Crystal  Symmetry  Case  experiment  Method  Result
Cu₂NiSiO₅  C2/m  -  -  r2SCAN+U  largest atomic moment 1.71 μB; magnetisation 0.00 T; lead of parallel spins over the best other order -6 meV per magnetic atom
NiBe₄Zn  F-43m  -  -  r²SCAN  bulk modulus 148 GPa
MgAlH₅ (021) surface  C222₁  -  -  r²SCAN  surface energy 0.62 J/m2
Ca₂NBr  R-3m  -  -  AFQMC on cohesion (with the RPA's size correction)  cohesive energy by AFQMC 4.052 eV per atom; share of the cohesive energy that comes from correlation 39 %
B6P  R-3m  -  -  diffusion Monte Carlo on cohesion (with LDA's fixed nodes, against r2SCAN)  correction by diffusion Monte Carlo to the cohesive energy -0.16 eV per atom
C15 HfCr₂  -  -  -  OFR2  formation energy -0.06 eV/atom
Co3O2F4  P21/c  -  -  HSE  mean altermagnetic splitting in HSE06 0.0271 eV
breyite (CaSiO3)  P-1  -  -  diffusion Monte Carlo on cohesion (with LDA's fixed nodes, against r2SCAN+rVV10)  correction by diffusion Monte Carlo to the cohesive energy -0.14 eV per atom
BaBS₃  P2₁/c  -  -  r²SCAN  bulk modulus 23 GPa
Mn₃Si₂Se₆  P-31c  -  -  r²SCAN  bulk modulus 47 GPa
ErCoB (101) surface  Pnma  ISPIN = 1  -  r²SCAN  work function 2.90 eV
A15 Nb₃Sn  Pm-3n  -  -  r²SCAN  energy given off on taking up H2 1.14 eV per molecule; mass that the first step takes up as H2 0.25 %
Rh2Te3  R-3c  -  -  r²SCAN  formation energy -0.44 eV/atom
Ca₃Al₂Ge₃O₁₂ garnet  -  -  density 4.37 g/cm³ (garnet, powder, buoyancy in n-octane)  r²SCAN  density 4.36 g/cm³; energy above competing phases -53 meV/atom; cohesive energy 5.74 eV/atom
Pd₂MnSn  Fm-3m  -  -  r²SCAN  bulk modulus 141 GPa
LuFe₆Sn₆  P6/mmm  -  -  r2SCAN+DMFT at 600 K with a fixed double counting  magnetic ions' share of the states at the poorer edge of the gap by DMFT, taken as 0 if there is no gap or a wide band sets it 0.00 %